DFT results

With DFT (LDA), we obtain for ordered Al1.5Ga1.5N2Sb (No. 156) a calculated band gap of 0.00 eV. Calculations on Mn2Sn2Ge (No. 64) with DFT-PBE yield a lattice constant a of 5.806 Å, a lattice constant b of 18.41 Å and a lattice constant c of 6.707 Å.